Simulation summary

compound; space group; system; theory; remark; result
In-site-doped InAs (F-43m) with 2.8×10²⁰ B atoms per cm³ (1.56% of that sublattice); -; periodically repeated neutral impurity, at the pure host's r2SCAN+rVV10 lattice constants, SOC not included; TASK on r²SCAN geometries; not checked against measurements; number of mobile carriers per dopant in the bands of the host 0.00
gaseous ZnMe(OiPr); -; name: isopropoxo(methyl)zinc; binary-encounter-Bethe (BEB) theory on Hartree-Fock orbitals with an ωB97M-V threshold; not checked against measurements; total electron-impact ionization cross section Q_ion(10 eV) 0.0821 Å²
zinc-blende AlAs; -; Be-Be pair (Be_Al–Be_Al), most stable geometry for each charge state; r²SCAN; not checked against measurements; "defect relaxation volume in charge state -1 at EF = E_VBM -20.8 Å3; charge-state -1 relaxation volume, Fermi level pinned to the conduction band edge -17.6 Å3; (dE_f/dε_∥)_min over orientations, (001) biaxial strain, tension positive, q = -1, EF = E_VBM 93 meV/%; upper bound over defect orientations of the formation energy change per unit tensile biaxial strain in the (001) plane, charge -1, Fermi level at VBM 124 meV/%; lowest slope of formation energy vs. tensile strain among defect orientations, uniaxial stress along [110], charge -1, Fermi level at the valence band maximum 32 meV/%; max. dE_f/dε over orientations (uniaxial stress ∥ [110], tensile ε > 0, q = -1, EF = E_VBM) 90 meV/%"
hexagonal BN; -; vacancy-B pair (V_N–B_N), at the measured lattice, charge 0, spin 1/2, about Cs symmetry, nucleus: B with 2 N at 1.44 to 1.47 Å and 1 B at 1.63 Å, 1.63 Å from the atom with the most spin; r²SCAN on HSE06 geometries; -; "CQ(¹¹B) 4.40 MHz; spin-up minus spin-down electron count in the atom's Voronoi cell 0.056 electrons"
hydroxylated α-Al2O3(0001), with 15.3 bridging OH per nm²; -; "reaction O-H* + (O)2SiH(NMe2)* → (O)3SiH* + HNMe2 (later ligand exchange; following O-H* + SiH(NMe2)3 → O-SiH(NMe2)2* + HNMe2 and then O-H* + O-SiH(NMe2)2* → (O)2SiH(NMe2)* + HNMe2; the grafted Si is bonded to two O of the surface), 1.37 nm² cell"; rev-vdW-DF2//r²SCAN+rVV10; "r2SCAN+rVV10 missed its lab check on barriers; a higher saddle may lie on the way; the by-product is still bonded"; activation barrier for the reverse reaction, starting from the adsorbed products 0.82 eV
amorphous Ga-Zn mixed oxide with a molar Ga-to-Zn ratio of 5:1; -; O atom (bonded to 2 Ga and 1 Zn at 1.84 to 1.96 Å), defect-free, melt-quenched sample 7; LAK on r²SCAN geometries; "such values missed their lab check; a learned potential made the glass"; C_Q(¹⁷O) 4.47 MHz
MoO2Br2 adsorbed on the Si-terminated Mo3Si(110) surface pre-covered by 16.3 O nm⁻²; -; periodic surface cell of 1.35 square nanometres; rev-vdW-DF2; "the surface itself rearranges; the layer rearranges into a lower form than its reference; it may split as it lands; the layer has a lower arrangement that the search missed; the search may have missed a lower arrangement of the layer; may include a further rebuilding of the surface"; "net QTAIM charge on the adsorbate -0.57 e; adsorption-induced work function shift Δφ -0.34 eV; highest harmonic vibrational frequency of the adsorbate 1004 cm-1"
an O vacancy in amorphous In-Sn oxide (In:Sn = 9:1); -; mean over 7 sites with 3 In around the O site; HSE; "a learned potential made the glass; not checked against measurements"; minimum single-hop barrier for vacancy migration, q = +2 0.64 eV
a Si dangling bond (backed by three C) with N in place of the Si near the interface of SiO2 on 4H-SiC(11-20); -; 0.8 Å into the 4H-SiC from interface 2; HSE; "one site in one model; not checked against measurements"; passivation reaction energy (negative if exothermic) exchanging atoms with N2 molecules and Si (Fermi level at mid-gap of 4H-SiC) 2.36 eV
2-atom Sn cluster on CH3-terminated Si(111), with one CH3 per top-layer Si atom; -; lowest-energy structure found, unreacted with the surface; rev-vdW-DF2; the same calculation in r2SCAN+rVV10 missed its lab check; "Eb/n relative to isolated adatoms (positive = attractive) 1.09 eV; detachment energy of one atom to an isolated adatom 2.18 eV"
ZrO2 + 3.12 at.% Si + 3.12 at.% Sn (cation basis), orthorhombic Pbca, antipolar; -; zero stress, one Zr30SiSnO64 special quasirandom structure (SQS); HSE06 on r²SCAN+rVV10 geometries; not checked against measurements; ΔE relative to the polar Pca2_1 phase 13.4 meV per formula unit
amorphous InGaZnO4 with an O vacancy, quenched at a rate of 270 K/ps; -; structure 1, 168 atoms per cell; DD-PBE0 + transition-state theory with r²SCAN prefactors; "a learned potential made the glass; not checked against measurements; corrected for the glass's own relaxation"; log10 D0 (cm²/s), q = +2, 100–400 °C 0.0
bare Ru(0001); -; one impact of a neutral 25 eV Ar atom, incident along the normal, on a line that passes 1.49 Å from Ru at the top and 1.54 Å from Ru at the top, slab at 0 K, depths below the host's highest atom, negative above it; r²SCAN molecular dynamics; one trajectory, not a mean; "kinetic energy (KE) of the substrate atoms at a simulation time of 204.6 fs 13.86 eV; kinetic energy (KE) of the substrate atoms at a simulation time of 330.4 fs 5.40 eV"
clean InP(110) surface with an adsorbed Bi_3 cluster; -; lowest-energy structure found, unreacted with the surface; GGA-PBEsol; the same calculation in r2SCAN+rVV10 missed its lab check; "Eb/n relative to isolated adatoms (positive = attractive) 0.49 eV; detachment energy of one atom to an isolated adatom 0.79 eV; cohesive energy per atom of the adsorbed cluster, including its bonding to the surface, vs. free atoms (positive = bound) 2.63 eV"
a shorted capacitor of polar (Pca21) ZrO2 (001) between Mo(110) electrodes; -; 8 cation planes thick, bcc Mo strained to fit the film, abrupt single-domain model, polarization counted from cubic fluorite, with 1 O removed for each outermost cation at its top interface, polarized toward the top interface; PBEsol on r²SCAN+rVV10 geometries; not checked against measurements; shift in the top-electrode electron injection barrier, referenced to the stoichiometric interface -0.81 eV
amorphous Ga2O3; -; "Ga atom (with a share of the trapped electrons; neighbours O at 1.88, 1.97, 1.97 and 2.19 Å; nearest metal Ga at 2.41 Å; 3.28 Å from the defect) at interstitial H (charge -1; as a hydroxyl; nearest metals Ga at 2.4 Å, Ga at 2.5 Å, Ga at 2.7 Å, Ga at 3.3 Å and Ga at 3.3 Å)"; r²SCAN ΔSCF; "not checked against measurements; a learned potential made the glass; metals trap two of the electrons; includes a lasting rearrangement of the glass; without the cell's charged background, about 0.2 eV higher per unit of positive charge"; Ga 2p core-level binding energy shift relative to the Ga average in the defect-free film -0.83 eV
amorphous In2O3; -; "O atom (bonded to 3 In; to 4 In without the defect; 2.86 Å from the defect) at an O vacancy holding two H (charge 0; as two H on metals; the missing O was bonded to 4 In; nearest metals In at 2.1 Å, In at 2.2 Å, In at 2.4 Å, In at 2.9 Å and In at 3.9 Å)"; r²SCAN; "not checked against measurements; a learned potential made the glass; with the core hole its sign may differ"; "initial-state contribution to the O 1s binding energy shift from the average over O atoms in the defect-free film -0.37 eV; initial-state oxygen 1s core-electron binding energy minus that of the same atom without the defect -0.11 eV"
one Hf adatom at the A step of Ir(111), the step with a square microfacet; -; -; GGA-PBEsol; the same calculation in r2SCAN+rVV10 missed its lab check on metal adatoms; atomic adsorption energy at the ascending step edge, relative to the free atom (negative if bound) -9.886 eV
monoclinic HfO2; P21/c; Sr on Hf's site next to interstitial H, in its lowest form at each charge; DD-r²SCAN; not checked against measurements; "defect relaxation volume in charge state -1 at EF = E_VBM 14.0 Å3; charge-state -1 relaxation volume, Fermi level pinned to the conduction band edge 12.7 Å3; dE_f/dε_∥ ((001) biaxial strain, tension positive, charge state -1, EF = E_VBM) -317 meV/%; strain derivative of the defect formation energy under uniaxial tension along [100], charge state -1, Fermi level at the VBM -133 meV/%"
ZnO (P63mc) with As on 6.25% of the Zn sites (2.6×10²¹ cm⁻³); -; periodic array of neutral dopants, at the undoped r2SCAN lattice, site symmetry m, no spin-orbit coupling; HSE06 on r²SCAN geometries; not checked against measurements; Fermi energy above the conduction band edge for jellium doping of the pure host to the same electron density 1.854 eV
amorphous Ga-Zn oxide (Ga:Zn = 1:1); -; "Zn atom (bonded to 5 O; to 4 O without the defect; 3.96 Å from the defect) at an O vacancy holding two H (charge 0; as two H on metals; the missing O was bonded to 2 Ga and 1 Zn; nearest metals Ga at 1.8 Å, Ga at 2.1 Å, Zn at 2.1 Å, Ga at 3.5 Å and Zn at 3.7 Å)"; HSE06 on r²SCAN geometries; "such values missed their lab check; a learned potential made the glass"; ⁶⁷Zn quadrupole coupling constant (C_Q) 21.3 MHz
t-HfO2 (space group P42/nmc) co-doped with 12.5% Al and 6.25% Si on cation sites plus 3.12% compensating V_O per O site; -; zero stress, one Hf26Al4Si2O62 special quasirandom structure (SQS); r²SCAN+rVV10; the tetragonal cell is distorted, and is tetragonal only on average; average bond length lav of Al 1.843 Å
a shorted capacitor of wurtzite Al0.67Sc0.33N (0001) on Pt(111) and under Nb-ended NbN(111); -; 8 cation planes thick, ordered alloy with zigzag chains of the rarer cation, fcc Pt and rock-salt NbN strained to fit the film, abrupt single-domain model; PBEsol on r²SCAN+rVV10 geometries; "not checked against measurements; the top electrode is strained by up to 5.0%"; [E(P↑) − E(P↓)]/A 2.29 J m⁻²
α-quartz GeO2; P3121; Hf migration by the interstitial mechanism, path: the lowest for long-range travel along one line, charge +4; HSE; not checked against measurements; diffusion barrier 0.96 eV
amorphous In-Zn mixed oxide with a molar In-to-Zn ratio of 2:1; -; "In atom (bonded to 5 O; 2.61 Å from the defect) at interstitial H (charge +1; as a hydroxyl; nearest metals Zn at 2.4 Å, In at 2.6 Å, In at 2.8 Å, In at 2.8 Å and In at 3.4 Å)"; HSE06 on r²SCAN geometries; "such values missed their lab check, which had only other elements; a learned potential made the glass; includes a lasting rearrangement of the glass"; C_Q(¹¹⁵In) 274 MHz
amorphous phase of In-Ga-Zn-O with 1:3:6 cation stoichiometry; -; "O atom (bonded to 2 Ga and 1 Zn; to 1 In, 2 Ga and 1 Zn without the defect; 1.61 Å from the defect) at interstitial H (charge +1; as a hydroxyl; nearest metals Zn at 2.4 Å, Zn at 2.4 Å, Zn at 2.5 Å, Ga at 2.6 Å and Zn at 2.6 Å)"; r²SCAN; "not checked against measurements; a learned potential made the glass; without the cell's charged background, about 0.2 eV higher per unit of positive charge; with the core hole its sign may differ"; "initial-state contribution to the O 1s binding energy shift from the average over O atoms in the defect-free film 0.30 eV; initial-state oxygen 1s core-electron binding energy minus that of the same atom without the defect 0.32 eV"
wurtzite AlN; P63mc; Ge on Al's site next to a vacancy of Al, charge +1, spin 3/2, about Cs symmetry, nucleus: N with 3 Al at 1.88 Å, 3.48 Å from the atom with the most spin; DD-PBE0 on HSE06 geometries; -; "a_iso(¹⁴N) 8.60 MHz; dipolar hyperfine coupling T of ¹⁴N (A∥ = A_iso + 2T) 12.2 MHz; e²Qq/h (¹⁴N) 5.42 MHz; spin-up minus spin-down electron count in the atom's Voronoi cell 0.806 electrons"
surface reaction SiF2N(CH3)2(a) → N(CH3)2(a) + SiF2(a) on NiSi(010) terminated by both Ni and Si atoms (cell with b < a < c); -; -; RPBE//rev-vdW-DF2; not checked against measurements; ΔE_rxn (species adsorbed separately) 0.00 eV
wurtzite GaN:Mg (18.8% of cation sites) with compensating N vacancies (6.25% of N sites); -; zero stress, single Ga39Mg9N45 SQS, lowest-energy unconstrained switching path found, 48 f.u. reversed; LDA; not checked against measurements; switching barrier Eb 85.6 meV per formula unit
the aqueous oxidation of the Si-Ge bond of SiF3-Ge(GeH3)3 (a cluster model of SiGe) by peracetic acid; -; 3 further explicit waters, etchant at 1 mol/L, multistep oxidation; PBE0-D3(BJ)/SMD//B3LYP-D4; "this method missed its lab check; ωB97M-V's barriers for Ge and SiGe are far above those from measured etch rates"; "ΔG‡ at 25 °C (maximum rise in G from the reactants or any prior minimum) 56.0 kJ mol⁻¹; log10 of the per-bond transition state theory rate in s⁻¹ at 25 °C in 1 M etchant 3.0"
α-cristobalite SiO2(101) slab with a surface concentration of 4.9 F atoms per nm²; -; ligand transfer F* + SiBr(CH3)3 → Br* + SiF(CH3)3, which hands Br to a top Si atom (originally bonded to 3 O and 1 F), in-plane supercell area: 1.63 nm2; r²SCAN+rVV10; not checked against measurements; "binding energy of the reactant on the surface before reaction (negative if bound) -0.44 eV; net reaction energy including product desorption, relative to the separated reactants 0.19 eV; ΔE from separated reactants to adsorbed products, prior to desorption -0.16 eV; ΔE_des of the gaseous product 0.34 eV"
cubic Y2O3; Ia-3; N on O's site, net spin 1 μB at charge 0 and 0 μB at charge -1; DD-r²SCAN; "the host also self-traps holes; from an extrapolated curve; such barriers missed their lab check, and real ones can be far lower"; Eb,p (classical, CC diagram, q = -1 before capture) 1.18 eV